Computed values

Calculations on La on Hf's site next to Sc on Hf's site in monoclinic HfO2 (space group P21/c) (charge -1, spin 1/2, about C1 symmetry, nucleus: Hf with 7 O at 2.05 to 2.22 Å, 3.05 Å from the atom with the most spin) with r2SCAN on HSE06 geometries (remark: this charge is never the stable one; the isotropic part lacks core polarization) yield an isotropic ¹⁷⁷Hf hyperfine coupling a of -8.60 MHz and an axial ¹⁷⁷Hf hyperfine coupling b (A∥ = a + 2b) of -0.42 MHz.

Calculations on La on the Hf site paired with Sc on the Hf site (La_{Hf}–Sc_{Hf}) in HZO (space group Pc) (polar orthorhombic phase, Hf and Zr in alternate (001) planes, charge -1, spin 1/2, about C1 symmetry, nucleus: Hf with 7 O at 2.05 to 2.20 Å, 3.12 Å from the atom with the most spin) with HSE06 hybrid DFT (remark: this charge is never the stable one; the isotropic part lacks core polarization) yield an isotropic ¹⁷⁷Hf hyperfine coupling a of -8.16 MHz and an axial ¹⁷⁷Hf hyperfine coupling b (A∥ = a + 2b) of -0.26 MHz.

Calculations on antisite Si on the Hf sublattice paired with a Hf vacancy (Si_{Hf}–V_{Hf}) in hafnium silicate (space group I4_1/amd) (charge -1, spin 1/2, about C1 symmetry, nucleus: Hf with 8 O at 2.08 to 2.30 Å, 4.24 Å from the atom with the most spin) with r2SCAN on HSE06 geometries (remark: the isotropic part lacks core polarization) yield an isotropic ¹⁷⁷Hf hyperfine coupling a of -1.40 MHz and an axial ¹⁷⁷Hf hyperfine coupling b (A∥ = a + 2b) of 0.15 MHz.